Simulation summary

* gas-phase ion-pair formation e⁻ + AlCl(NMe3) → Al(NMe3)⁺ + Cl⁻ + e⁻: CCSD(T)//ωB97X-D3(BJ) (remark: not checked against measurements) thermodynamic threshold energy at 0 K 6.27 eV
* gas-phase dissociative ionization e⁻ + InCl2(NMe3) → InCl(NMe3) + Cl⁺ + 2 e⁻: r2SCAN-D4//ωB97X-D3(BJ) (remark: not checked against measurements) thermodynamic threshold energy at 0 K 15.60 eV
* O⁻ + GeF2⁺ ion-pair channel of gas-phase GeOF2 under electron impact: ωB97M-V//ωB97X-D3(BJ) (remark: not checked against measurements; unsure, as CCSD(T) disagrees) thermodynamic threshold energy at 0 K 12.80 eV
* gas-phase electron-impact dissociative ionization e + C2H5 → CH3⁺ + CH2 + 2e, parent molecule: ethyl radical: ωB97M-V//ωB97X-D3(BJ) (remark: not checked against measurements) thermodynamic threshold energy at 0 K 14.01 eV
* gas-phase dissociative ionization e⁻ + GaCl2(Me-amd) → GaCl2 + Me-amd⁺ (rearranged) + 2 e⁻, Me-amd: N,N'-dimethylacetamidinato: r2SCAN-D4//ωB97X-D3(BJ) (remark: not checked against measurements) thermodynamic threshold energy at 0 K 12.16 eV
* gas-phase dissociative ionization e⁻ + Me2SO → CH3S(O)CH2⁺ (rearranged) + H + 2 e⁻, parent molecule: dimethyl sulfoxide: r2SCAN-D4//ωB97X-D3(BJ) (remark: not checked against measurements) thermodynamic threshold energy at 0 K 11.53 eV
* the gas-phase dissociative electron attachment e⁻ + CHBr3 → CHBr2⁻ + Br: B2GP-PLYP-D3(BJ)//ωB97X-D3(BJ) (remark: not checked against measurements) thermodynamic threshold energy at 0 K 0.89 eV
* the gas-phase dissociative electron attachment e⁻ + LaMeCl2 → LaCl2 + CH3⁻: PBE0-D3(BJ)//ωB97X-D3(BJ) (remark: not checked against measurements) thermodynamic threshold energy at 0 K 2.78 eV
* gas-phase DI channel e⁻ + SiHCl2Br → 2e⁻ + SiHClBr⁺ + Cl: CCSD(T)//ωB97X-D3(BJ) (remark: not checked against measurements) thermodynamic threshold energy at 0 K 12.36 eV
* the gas-phase dissociative electron attachment e⁻ + Zn(NEtMe) → Zn + NEtMe⁻: r2SCAN-D4//ωB97X-D3(BJ) (remark: not checked against measurements) thermodynamic threshold energy at 0 K -0.04 eV
* the gas-phase dissociative ionization e⁻ + iPrNH2 → CH3CH(CH2)NH2 + H⁺ + 2 e⁻, parent molecule: isopropylamine: ωB97M-V//ωB97X-D3(BJ) thermodynamic threshold energy at 0 K 17.78 eV
* gas-phase dissociative ionization e⁻ + PhNHMe → Ph⁺ + NHMe + 2 e⁻, parent molecule: N-methylaniline: CCSD(T)//ωB97X-D3(BJ) thermodynamic threshold energy at 0 K 12.50 eV
* dissociative electron attachment to gas-phase RhBr4 yielding RhBr3⁻ + Br: PBE0-D3(BJ)//ωB97X-D3(BJ) (remark: not checked against measurements; a ground state's spin is unsure) thermodynamic threshold energy at 0 K -2.29 eV
* the gas-phase ion-pair formation e⁻ + H2S2 → SH⁺ + SH⁻ + e⁻, parent molecule: disulfane: ωB97M-V//ωB97X-D3(BJ) (remark: not checked against measurements) thermodynamic threshold energy at 0 K 10.84 eV
* gas-phase dissociative electron attachment e⁻ + SiPh(OMe)2 → Si(OMe)2 + Ph⁻: PBE0-D3(BJ)//ωB97X-D3(BJ) (remark: not checked against measurements) thermodynamic threshold energy at 0 K 1.32 eV
* gas-phase dissociative ionization e⁻ + TiMeF3 → TiF3⁺ + CH3 + 2 e⁻: CCSD(T)//ωB97X-D3(BJ) (remark: not checked against measurements) thermodynamic threshold energy at 0 K 11.91 eV
* gas-phase dissociative electron attachment e⁻ + Co(OMe) → Co⁻ + OCH3: CCSD(T)//ωB97X-D3(BJ) (remark: not checked against measurements; a ground state's spin is unsure) thermodynamic threshold energy at 0 K 2.16 eV
* gas-phase dissociative electron attachment e⁻ + Me2SO2 → CH3SO2⁻ + CH3, parent molecule: dimethyl sulfone: r2SCAN-D4//ωB97X-D3(BJ) (remark: not checked against measurements) thermodynamic threshold energy at 0 K 0.49 eV
* H atom loss on electron ionization of gaseous MoH2Cl4 leaving a rearranged MoHCl4⁺ cation and 2 free electrons: CCSD(T)//ωB97X-D3(BJ) (remark: not checked against measurements; some of this molecule's thresholds have a large triples correction; the neutral has a lower form) thermodynamic threshold energy at 0 K 9.81 eV
* electron-induced heterolytic dissociation Ti(SiCl3)Cl3 → TiCl3⁻ + SiCl3⁺ in the gas phase: r2SCAN-D4//ωB97X-D3(BJ) (remark: not checked against measurements) thermodynamic threshold energy at 0 K 7.93 eV
* gas-phase dissociative ionization e⁻ + ZnMe(NEtMe) → Zn(NEtMe) + CH3⁺ + 2 e⁻: B2GP-PLYP-D3(BJ)//ωB97X-D3(BJ) (remark: not checked against measurements) thermodynamic threshold energy at 0 K 12.96 eV
* production of CF3⁻ plus AlCl2 by dissociative attachment of a free electron to vapor-phase Al(CF3)Cl2: r2SCAN-D4//ωB97X-D3(BJ) (remark: not checked against measurements) thermodynamic threshold energy at 0 K 1.47 eV
* the gas-phase dissociative electron attachment e⁻ + PbOCl → PbCl + O⁻: B2GP-PLYP-D3(BJ)//ωB97X-D3(BJ) (remark: not checked against measurements) thermodynamic threshold energy at 0 K 1.20 eV
* gas-phase ion-pair formation e⁻ + Mg(OH)(OiPr) → Mg(OH)⁻ + OiPr⁺ (rearranged) + e⁻: ωB97M-V//ωB97X-D3(BJ) (remark: not checked against measurements) thermodynamic threshold energy at 0 K 8.50 eV
* dissociative electron attachment to gas-phase CHCl yielding CH⁻ + Cl: B2GP-PLYP-D3(BJ)//ωB97X-D3(BJ) (remark: not checked against measurements; a ground state's spin is unsure) thermodynamic threshold energy at 0 K 2.73 eV
* gas-phase dissociative electron attachment e⁻ + GaMeF2 → GaMeF + F⁻: ωB97M-V//ωB97X-D3(BJ) (remark: not checked against measurements) thermodynamic threshold energy at 0 K 2.12 eV
* dissociative electron attachment to gas-phase RuOCl2 yielding RuCl2⁻ + O: B2GP-PLYP-D3(BJ)//ωB97X-D3(BJ) (remark: not checked against measurements; a ground state's spin is unsure) thermodynamic threshold energy at 0 K 2.03 eV
* gas-phase ion-pair formation e⁻ + Al(OMe)3 → Al(OMe)2⁺ + OCH3⁻ + e⁻: ωB97M-V//ωB97X-D3(BJ) (remark: not checked against measurements) thermodynamic threshold energy at 0 K 10.17 eV
* gas-phase electron-impact dissociative ionization e + InCl2(NH2) → InCl2⁺ + NH2 + 2e: CCSD(T)//ωB97X-D3(BJ) (remark: not checked against measurements) thermodynamic threshold energy at 0 K 11.10 eV
* gas-phase ion-pair formation e⁻ + Me-amd → CH3NC(CH3)NCH2⁺ + H⁻ + e⁻, parent molecule: the neutral radical of the N,N'-dimethylacetamidinato ligand: PBE0-D3(BJ)//ωB97X-D3(BJ) (remark: not checked against measurements) thermodynamic threshold energy at 0 K 9.41 eV
* electron-induced heterolytic dissociation Mo(C2H4)(CO) → Mo(CO)⁻ + C2H4⁺ in the gas phase: CCSD(T)//ωB97X-D3(BJ) (remark: not checked against measurements; a ground state's spin is unsure) thermodynamic threshold energy at 0 K 10.97 eV
* the gas-phase dissociative ionization e⁻ + i-C3F7 → CF3CF + CF3⁺ + 2 e⁻, parent molecule: heptafluoroisopropyl radical: PBE0-D3(BJ)//ωB97X-D3(BJ) (remark: not checked against measurements) thermodynamic threshold energy at 0 K 12.98 eV